First-principles data

ordered Al0.25In0.75N (space group P-43m) was studied in PET-OMat-S (machine-learned potential), where its polycrystalline transverse sound velocity equals 3.385 km/s and its Θ_D (elastic) equals 460.1 K.
Within r2SCAN, Co8Nb3 (space group C2/m) is found to have a net spin moment of 0.7 μB/atom.